First-principles data

Within rev-vdW-DF2, the reaction SiH3CH3* → SiH2CH3* + H* on Si-terminated CoSi2(111) precovered with 2.7 Me-amd per nm² (1.49 nm² cell, Me-amd: N,N'-dimethylacetamidinate) (remark: the layer has a lower arrangement that the search missed; counts from the reactant's rearranged layer; the top may be too high, as its layer is in a higher form than the reactant's) is found to have a silicon-hydrogen distance in the activated complex (bond being broken) of 1.68 Å, an imaginary frequency of the transition state (magnitude, rigid slab) of 248 cm⁻¹, a total net Bader charge of the adsorbed species in the TS geometry of -0.37 e and a ZPVE correction to the forward barrier height of -0.04 eV.

Within rev-vdW-DF2, an adlayer of Al(CH3) on Al-terminated NiAl(100) (1.0 nm² cell) (remark: not checked against measurements; at best metastable in rev-vdW-DF2; a forced packing, past saturation) is found to have a mean energy of formation per adsorbate from Al(s), CH4(g) and H2(g) at 11.0 per nm² of 0.49 eV.

The band of the bend of OH bonded to Si (mixed with the Si-O stretch of OH bonded to Si; 2 modes per cell) at the reacting site after the step O-H* + SiH3(NiPr2) → O-SiH3* + HNiPr2 on α-cristobalite SiO2(101) with 4.9 single silanols per nm² (1.6 nm² cell) was studied in DFT (PBEsol) (remark: not checked against measurements; another conformer than in r2SCAN+rVV10; the product may have lower forms), where its IR intensity per cell with the field normal to the surface equals 100 km/mol.

The band of the bend of OH bonded to two Hf (the lower in wavenumber of 2 such; 2 modes per cell) at the reacting site before the step O-H* + MoF6 → O-MoF5* + HF on hydroxylated (-111) surface of monoclinic HfO2 with 2.3 terminal OH/nm² and 2.3 bridging OH/nm² (cell area 1.3 nm²) was studied in DFT (PBEsol) (remark: not checked against measurements; other bonds also changed, which the equation doesn't show; rough, from few k-points), where its in-plane IR intensity per cell (x + y) equals 270 km/mol.

An F atom (bonded to Ti, and to Ir of the surface; F-Ti 2.08 Å, F-surface Ir 2.06 Å) of intact adsorbed TiF4 on Ir(111)-(2×2)-O (θ = 1/4, fcc sites) (at a coverage of 0.98/nm²) was studied in r2SCAN ΔSCF on r2SCAN+rVV10 geometries (remark: its lab check passed, but had no case like this; partly dissociated, with a bond stretched by over 18%; a bond of the surface opens), where its E_B(F 1s) (E_F = 0, calibrated to one experimental line) equals 683.17 eV.

Bi on Cd's site in wurtzite CdSe (space group P63mc) (in the growth that favours it most, with chemical potentials relative to the elements of 0 eV for Bi and -0.72 eV for Cd) was studied in r2SCAN+rVV10 with HSE06 band edges (remark: not converged with the cell's size; not checked against measurements), where its defect formation energy of the +2 charge state for E_F at the valence band edge equals -0.14 eV.

Within PBEsol on rescaled r2SCAN geometries, the N_i–P_Ru defect pair in hexagonal Ru (ruthenium) (space group P63/mmc) (96-atom host supercell) (remark: not checked against measurements; the interaction reaches far, so further shells and periodic images may matter; only an order of magnitude, with no vibrational entropy) is found to have a log10 of the equilibrium association constant K = [XY]/([X][Y]) in dilute solution at 100 °C (pair and free-solute concentrations per host atom) of 14.2 and a log10 of the equilibrium association constant K = [XY]/([X][Y]) in dilute solution at 400 °C (pair and free-solute concentrations per host atom) of 8.0.

polar Pca2₁ Hf0.5Zr0.5O2 containing Al on 6.25% of cation sites together with compensating O-site vacancies on 1.56% of O sites (in-plane cell vectors of the polar phase's (001) plane scaled by +1% biaxial strain, own orientation of lowest energy, one special quasi-random Hf15Zr15Al2O63 cell) was studied in r2SCAN+rVV10, where its ECN(O) equals 3.2 and its average length of bonds to O equals 2.115 Å.

a regular Si-N bond close to the interface between nitrided SiO2 and polar-face 4H-SiC (1.6 Å into the amorphous SiO2 from interface 1, the Si face, (0001), of 4H-SiC against nitrided SiO2, total charge 0, reaction: Si-N + HF → Si-F + H-N) was studied in RPBE + transition-state theory with a kT/h prefactor (remark: one path at one site in one model; may include a change elsewhere in the stack; not checked against measurements), where its log10 of the ZPE-corrected forward rate constant in s⁻¹ at 125 °C equals -2.6, its log10 of the ZPE-corrected forward rate constant in s⁻¹ at 400 °C equals 4.0, its log10 of the backward rate constant in s⁻¹, including ZPE correction, at 125 °C equals 0.0 and its log10 of the backward rate constant in s⁻¹, including ZPE correction, at 400 °C equals 5.5.

Within HISS, a Ga vacancy with added 3 H near the interface of Al2SiO5 on GaN(0001) (3.5 Å into the GaN from interface 1, the Ga face, (0001), of GaN against Al2SiO5) (remark: one site in one model; the defect moves or rebonds away from this site; includes a wider rearrangement of the stack; not checked against measurements) is found to have a passivation reaction energy relative to H2 molecules, with the Fermi level at GaN midgap (negative if exothermic) of -6.75 eV.

Within r2SCAN+rVV10//rev-vdW-DF2, adsorbed cyclo[CH(CH2CH3)CH2CH2CH2CH2] on the Al-terminated Ni2Al3(10-11) surface (remark: the same calculation in rev-vdW-DF2 missed its lab check) is found to have an E_ads (negative if bound) of -0.57 eV and a formation energy with CH4(g) and H2(g) as reference states of 4.70 eV.

a single Co adatom on Mo(211) was studied in DFT (PBEsol) (remark: the same calculation in r2SCAN+rVV10 missed its lab check on metal adatoms; functionals disagree on its spin), where its adatom binding energy relative to the free atom (negative = bound) equals -5.537 eV.

The band of the C-C stretch of CH bonded to two C and Rh (mixed with the bend of CH bonded to two C and Rh; the highest in wavenumber of 3 such; 2 modes per cell) at the reacting site after the step RuCp2 → Ru(C5H5)* + C5H5* on bare Rh(111) surface (cell area 1.0 nm²) was studied in r2SCAN+rVV10 (remark: such values missed their lab check in r2SCAN+rVV10; the product may have lower forms), where its intensity-weighted average harmonic wavenumber equals 1301 cm⁻¹ and its harmonic frequency with H replaced by D equals 1245 cm⁻¹.

Within HSE06 on r2SCAN geometries, a Ga atom (bonded to 4 O; 3.93 Å from the defect) at interstitial H (charge -1; as a hydroxyl; nearest metals Ga at 2.5 Å, Ga at 2.8 Å, Ga at 2.8 Å, Ga at 2.8 Å and Zn at 3.2 Å) in Ga-Zn-O in the amorphous phase (Ga:Zn at. ratio 5:1) (remark: such values missed their lab check; a learned potential made the glass; metals trap two of the electrons) is found to have a ⁷¹Ga NMR quadrupolar coupling parameter C_Q of 17.3 MHz.

the Si-H bond of Si(SiH3)F2-H, a cluster model of Si, cleaved in water by HF2⁻ with NH4⁺ (associative mechanism, 3 additional explicit waters, preformed etchant complex at 1 mol/L) was studied in LC-ωPBE-D3(BJ)/SMD//B3LYP-D4 (remark: this method missed its lab check; the change with temperature is unreliable), where its log10 of the Eyring rate constant per bond (s⁻¹) at 80 °C and 1 M preassociated etchant equals 5.3.

Within HSE06 on r2SCAN geometries, an O atom (bonded to 1 Ga and 2 Zn; 2.39 Å from the defect) at an O vacancy with one H 3.7 Å away (charge -1; as H on metal; the missing O was bonded to 2 Ga and 1 Zn; the metals nearest to the vacant site are Zn at 1.4 Å, In at 1.9 Å, Zn at 2.3 Å, Ga at 3.0 Å and Zn at 3.3 Å) in non-crystalline In–Ga–Zn oxide with [In]:[Ga]:[Zn] = 1:1:2 (remark: such values missed their lab check; a learned potential made the glass; metals trap two of the electrons, and in HSE06 such forms are almost never as stable as charge +1) is found to have a C_Q (e²qQ/h) of ¹⁷O of -3.90 MHz.

Within DD-r2SCAN, Si on Al's site in theta-Al2O3 (space group C2/m) (on the Al site with 4 O neighbours at a mean 1.77 Å, net spin 1 μB at charge 0 and 0 μB at charge -1) (remark: one charge is never the lowest (negative U); a lower electronic state was found; such values missed their lab check) is found to have a reorganisation energy λ for q = 0, starting at the q = -1 equilibrium geometry of 2.07 eV, a Huang–Rhys factor S for relaxation in charge state 0 from the geometry of charge state -1 of 28, a ħΩ (charge 0, 0/-1 configuration coordinate) of 69 meV, a reorganisation energy λ for q = -1, starting at the q = 0 equilibrium geometry of 1.78 eV, a Huang–Rhys factor S for relaxation in charge state -1 from the geometry of charge state 0 of 23 and a ħΩ (charge -1, 0/-1 configuration coordinate) of 71 meV.

tetragonal SnO2 (P42/mnm) with 2.08% of the O atoms replaced by I (1.1×10²¹ cm⁻³) (periodic array of neutral dopants, undoped r2SCAN lattice, site symmetry m, no SOC) was studied in r2SCAN meta-GGA (remark: the same calculation in HSE06 missed its lab check; another form is close in energy, and other methods may prefer it), where its optical effective mass of the conduction electrons equals 0.408 m_0 and its ħω_p equals 1.97 eV.

An O atom (in C4O4W; bonded to C; one of 3 alike) of the adsorbed product of the step W(CO)5* → W(CO)4* + CO* (earlier: W(CO)6 dissociates at its bond to CO) on pristine Co(0001) (at a coverage of 1.19/nm²) was studied in r2SCAN ΔSCF on r2SCAN+rVV10 geometries (remark: its lab check passed, but had no case like this; the product may have lower forms; a charge-transfer final state, so the main line may lie higher), where its E_B(O 1s) (E_F = 0, calibrated to one experimental line) equals 531.98 eV.

Cr on Ti's site in anatase TiO2 (space group I41/amd) (charge -1, spin 3/2, about D2d symmetry, nucleus: O with 2 Ti at 1.87 to 1.95 Å and 1 Cr at 1.97 Å, 1.97 Å from the atom with the most spin, mean of 4 alike) was studied in r2SCAN on HSE06 geometries (remark: in a test radical the isotropic part was over 25% off the all-electron value), where its ¹⁷O isotropic hyperfine coupling constant equals -0.01 MHz and its ¹⁷O dipolar hyperfine coupling T (A∥ = a_iso + 2T) equals 0.81 MHz.

Within HSE06 hybrid DFT, a pair made of substitutional Mg on the Zr site and substitutional F on the O site (Mg_{Zr}–F_{O}) in monoclinic zirconia (space group P21/c) (charge 0, spin 1/2, on the O site with 3 Zr at a mean 2.09 Å, about C1 symmetry, nucleus: F with 1 Mg at 2.06 Å and 2 Zr at 2.16 to 2.26 Å, part of the defect, 2.74 Å from the atom with the most spin) (remark: this charge is never the stable one; in a test radical the isotropic part was over 25% off the all-electron value) is found to have a principal fluorine-19 hyperfine coupling closest to zero of -2.23 MHz, a ¹⁹F hyperfine A-tensor eigenvalue with the second-largest absolute value of -2.68 MHz, a largest-magnitude principal value of the ¹⁹F hyperfine tensor of 17.3 MHz and a core-electron contribution A_1c to the ¹⁹F Fermi contact term of -2.51 MHz.

Within LAK on r2SCAN geometries, GaAlAs2 (P-4m2) with a substitutional Mg concentration of 3.4×10²⁰/cm³ (3.12% of Al lattice sites) (ordered alloy, neutral dopants in a periodic supercell, undoped r2SCAN lattice parameters, without SOC) (remark: not checked against measurements) is found to have a p/N_A of 1.

Within HSE06 on r2SCAN geometries, an O atom (bonded to 2 In and 2 Zn; 3.28 Å from the defect) at an O vacancy with one H 3.2 Å away (charge -1; as H on metal; the missing O was bonded to 3 In and 1 Ga; the metals nearest to the vacant site are Zn at 1.4 Å, In at 1.8 Å, In at 2.3 Å, Ga at 3.0 Å and Ga at 3.5 Å) in amorphous InGaZnO4 of low density (5.53 g/cm³) (remark: such values missed their lab check; a learned potential made the glass; metals trap two of the electrons, and in HSE06 such forms are almost never as stable as charge +1; includes a lasting rearrangement of the glass) is found to have a C_Q (e²qQ/h) of ¹⁷O of 2.88 MHz.

A loss peak (mostly the antisymmetric deformation of CH3 bonded to Ge) in the infrared difference spectrum (after less before, reacting groups only, field normal to the surface, 20 cm-1 line width) of the step CH3* + H* → CH4(g) (at two bonded surface atoms (Ge-CH3 and Ge-H)) on H-terminated Si(110) (apart from the reaction site) (cell area 1.3 nm²) was studied in r2SCAN+rVV10 (remark: not checked against measurements; the product may have lower forms), where its magnitude of the negative IR difference peak per cell, as the intensity of one line of equal height equals 3.2 km/mol.